First-principles data

According to DFT-r2SCAN, ZrNb3C4 (R-3m) has a volume per atom of 11.7 Å3/atom.

At the DFT-PBEsol level, Al2In2AsSb3 (Amm2, #38) shows an average distance between In and its 4 nearest neighbours of 2.761 Å.

At the DFT-r2SCAN level, Co2NiSi6 (P-3m1, #164) shows an a of 3.759 Å and a lattice parameter c of 9.261 Å.

At the DFT (LDA) level, the (001) facet of osbornite (TiN) (film thickness 10.4 Å) shows a mean nearest-neighbor separation of 2.045 Å, a film thickness t from the outermost nuclear positions of 8.463 Å and a shortest interatomic distance of 1.978 Å.

At the DFT (LDA) level, Sn3Ge2Si4C3 (Cm, #8) (remark: doubtful: it includes the strain energy of another functional's geometry) shows a mixing energy relative to Ge5Si4C3 and Sn5Si4C3 in the Cm structure of 22.29 meV atom⁻¹.

At the WC level, a neutral missing Cd atom (site 6 of 6) in Cd6S5Se (P3m1, #156) (supercell size: 36 atoms, reference: pure elements) (remark: doubtful: it includes the strain energy of another functional's geometry) shows a formation energy of 3.12 eV.

According to MACE-MPA-0 (machine-learned potential), Nb2Ti2CN3 (I4/mmm, #139) has a compression modulus of 281 GPa.

According to DFT-PBEsol, Ge on the Ga site (site 2 of 2) in ordered In0.5Ga0.5As (Cm, #8) (25% Ge substitution) has a calculated HOMO-LUMO gap of 0.000 eV.

At the rev-vdW-DF2 level, the (10-10) surface of VTaC2 (R-3m) (3.5 Å film) (remark: doubtful: it includes the strain energy of another functional's geometry) shows a γ_surf of 3.10 J/m2.

According to DFT-PBEsol, the (001) surface of Ta4N5 (I4/m) (6.4 Å film) has a mean nearest-neighbor separation of 2.050 Å, a film thickness t from the outermost nuclear positions of 4.734 Å and a shortest interatomic distance of 1.984 Å.

At the DFT-PBEsol level, a two-dimensional structure of SnPbSSe shows a calculated bandgap energy of 1.01 eV.

At the DFT-PBEsol level, the (100) facet of ZnSiO3 (C2/m, #12) (film thickness 11.8 Å) shows an E_vac − E_CBM of 4.91 eV.